Crystal	Theory	Relative energy of the rock-salt structure [meV atom⁻¹]
metacinnabar (HgS)	r2SCAN+rVV10	100